First-principles data

Crystal  Space group  Functional  Remark  Net magnetic moment [μB per atom]
CoWCl5  R3m  r2SCAN+U+rVV10  -  0.00
FeCl3 (ferric chloride)  C2/m  r2SCAN+rVV10  -  0.00
Ni2SiO4  Cmmm  r2SCAN+U+rVV10  -  0.00
InTaS3I  Cmc21  r2SCAN+rVV10  the magnetic order is undecided  0.12
LiNi2TeO6  R3  r2SCAN meta-GGA  -  0.00
Ca2ZnAl3  P63/mmc  r2SCAN meta-GGA  -  0.00
Ba3Sn2O4Te3  R3m  r2SCAN+rVV10  -  0.00
CeRu2Al2  P-3m1  r2SCAN meta-GGA  -  0.00
Pd3Br2Cl4  P-1  r2SCAN+rVV10  -  0.00
CsPo  P-62m  r2SCAN+rVV10  -  0.00
La2Th2GeS5  Pmn21  DFT (PBE)  -  0.00
LiWF5  P4/n  r2SCAN meta-GGA  -  0.00